Computed values

Formula & Functional & Remark & Result \\
\hline
one Hf atom on a free-standing graphene monolayer with a divacancy and 4 substitutional N at its rim & r2SCAN+rVV10 & not checked against measurements; leaving the opening costs more & activation energy for penetration of the sheet from the site where it lands 1.35 eV \\
Pd single atom on defective free-standing 1H-WSe$_2$ monolayer with a seven-atom vacancy (1 W + its 6 Se neighbours) & HSE06+rVV10 on r2SCAN+rVV10 geometries & not checked against measurements; the empty opening is metastable; leaving the opening costs more & activation energy for penetration of the sheet from the site where it lands 0.04 eV; activation energy for penetration of the sheet from its lowest-energy site 0.05 eV \\
Ru adatom on free-standing O-doped 1H-MoTe$_2$ monolayer (one upper-face Te replaced by O) & RPBE on r2SCAN+rVV10 geometries & not checked against measurements; a trap on the path costs more to leave; from below, a trap on the path costs more to leave; assumes that the spin changes freely & top-to-bottom penetration barrier (E$_b$) from the as-landed adsorbed state 1.43 eV; E$_b$(bottom→top) through the sheet, referenced to the landing site 0.36 eV \\
single W atom on S-deficient freestanding monolayer 1T-TiS$_2$, one S atom removed from the top surface & RPBE on r2SCAN+rVV10 geometries & not checked against measurements; a lower path may be missing; a trap on the path costs more to leave; from below, a trap on the path costs more to leave; the highest hop lies on one face, not in the crossing & top-to-bottom penetration barrier (E$_b$) from the as-landed adsorbed state 0.98 eV; E$_b$(bottom→top) through the sheet, referenced to the landing site 1.32 eV \\
one Ti atom on free-standing monolayer 1T-TiS2 with one S vacancy in the upper face & r2SCAN+rVV10 & not checked against measurements; a trap on the path costs more to leave; assumes that the spin changes freely & top-to-bottom penetration barrier (E$_b$) from the as-landed adsorbed state 1.04 eV; E$_b$(bottom→top) through the sheet, referenced to the landing site 1.47 eV \\
one Pb atom on free-standing graphene with a single C vacancy whose 3 rim atoms are replaced by N & r2SCAN+rVV10 & not checked against measurements & activation energy for penetration of the sheet from the site where it lands 6.10 eV \\
one Li atom on free-standing pristine monolayer 1H-WSe2 & r2SCAN+rVV10 & not checked against measurements & activation energy for penetration of the sheet from the site where it lands 2.95 eV \\
single Y atom on free-standing ML 1H-MoTe$_2$ with one empty Te column & HSE06+rVV10 on r2SCAN+rVV10 geometries & not checked against measurements; a trap on the path costs more to leave; leaving the opening costs more & activation energy for penetration of the sheet from the site where it lands 0.62 eV \\
lone indium atom on a free-standing one-layer InSe membrane with one missing Se atom in the top face & HSE06+rVV10 on r2SCAN+rVV10 geometries & not checked against measurements & top-to-bottom penetration barrier (E$_b$) from the as-landed adsorbed state 1.47 eV; E$_b$(bottom→top) through the sheet, referenced to the landing site 1.52 eV \\
one Y atom on free-standing graphene with a four-atom hole (one C and its three neighbours) & r2SCAN+rVV10 & not checked against measurements; a trap on the path costs more to leave; leaving the opening costs more & activation energy for penetration of the sheet from the site where it lands 0.12 eV \\
one Fe atom on free-standing monolayer 1H-TaS2 with one Ta vacancy & rev-vdW-DF2 & not checked against measurements; the atom falls into the opening, which then holds it; a hop in from further out wasn't calculated; leaving the opening costs more & activation energy for penetration of the sheet from the site where it lands 0.00 eV \\
free-standing pristine h-BN monolayer with one Cr adatom & rev-vdW-DF2 on r2SCAN+rVV10 geometries & not checked against measurements; assumes that the spin changes freely & activation energy for penetration of the sheet from the site where it lands 5.63 eV \\
N-graphene system (single atom, defect-free sheet, no substrate) & HSE06-D3(BJ) on r2SCAN+rVV10 geometries & r2SCAN+rVV10 missed the one such barrier measured; bonds of the sheet break open; the atom probably desorbs more easily than it passes; partly strain, at r2SCAN+rVV10's lattice constant & barrier to cross the sheet from the site where it first adsorbs 4.56 eV \\
one Zn atom on a perfect, vacancy-free 1H-MoTe$_2$ ML sheet (freestanding) & rev-vdW-DF2 on r2SCAN+rVV10 geometries & not checked against measurements & activation energy for penetration of the sheet from the site where it lands 2.28 eV \\
one Ir atom on free-standing monolayer h-BN with a 21.8° tilt boundary of pentagons and heptagons, with B-B bonds & r2SCAN+rVV10 & not checked against measurements & top-to-bottom penetration barrier (E$_b$) from the as-landed adsorbed state 2.80 eV; E$_b$(bottom→top) through the sheet, referenced to the landing site 2.80 eV \\
Ti single atom on defective free-standing 1H-WSe$_2$ monolayer with a seven-atom vacancy (1 W + its 6 Se neighbours) & rev-vdW-DF2 on r2SCAN+rVV10 geometries & not checked against measurements; may not be converged; the empty opening is metastable; leaving the opening costs more & activation energy for penetration of the sheet from the site where it lands 0.10 eV \\
single Ni atom on Se-deficient freestanding monolayer 1T-PtSe$_2$, one Se atom removed from the top surface & RPBE on r2SCAN+rVV10 geometries & not checked against measurements; this method shows no barrier at that structure & E$_b$(bottom→top) through the sheet, referenced to the landing site -0.02 eV \\
one In atom on free-standing monolayer GaS with one S vacancy in the upper face & r2SCAN+rVV10 & not checked against measurements & top-to-bottom penetration barrier (E$_b$) from the as-landed adsorbed state 2.84 eV; E$_b$(bottom→top) through the sheet, referenced to the landing site 2.64 eV \\
one Sc atom on free-standing graphene with a Stone-Wales defect & rev-vdW-DF2 on r2SCAN+rVV10 geometries & not checked against measurements & activation energy for penetration of the sheet from the site where it lands 4.58 eV \\
single Ta atom on S-deficient freestanding monolayer 1T-TiS$_2$, one S atom removed from the top surface & RPBE on r2SCAN+rVV10 geometries & not checked against measurements; the atom pulls one of the sheet's from its place; a trap on the path costs more to leave; from below, a trap on the path costs more to leave; assumes that the spin changes freely & top-to-bottom penetration barrier (E$_b$) from the as-landed adsorbed state 1.32 eV; E$_b$(bottom→top) through the sheet, referenced to the landing site 0.98 eV \\
one Au atom on free-standing monolayer h-BN with a 21.8° tilt boundary of pentagons and heptagons, with N-N bonds & r2SCAN+rVV10 & not checked against measurements & top-to-bottom penetration barrier (E$_b$) from the as-landed adsorbed state 3.72 eV; E$_b$(bottom→top) through the sheet, referenced to the landing site 3.77 eV \\
one Ga atom on free-standing monolayer 1H-TaS2 with two S vacancies, one in each face and as close as they can be & RPBE on rev-vdW-DF2 geometries & not checked against measurements & activation energy for penetration of the sheet from the site where it lands 1.55 eV \\
one Mo atom on freestanding graphene with a single C vacancy surrounded by 3 substitutional N atoms in place of its rim atoms & rev-vdW-DF2 on r2SCAN+rVV10 geometries & not checked against measurements; leaving the opening costs more & activation energy for penetration of the sheet from the site where it lands 2.48 eV \\
single Fe adatom on suspended monolayer 1H (trigonal prismatic) MoS$_2$ with one Mo site occupied by Nb & HSE06+rVV10 on r2SCAN+rVV10 geometries & not checked against measurements; the path crosses beside the opening & activation energy for penetration of the sheet from the site where it lands 3.08 eV \\